Simulation summary

Ru₃CoGeSi₃ [Pm] was studied in PET-OMat-S (machine-learned potential), where its K0 equals 196 GPa.

Nb3VO8 [Cmmm] was studied in PET-OMat-S (machine-learned potential), where its K0 equals 183 GPa.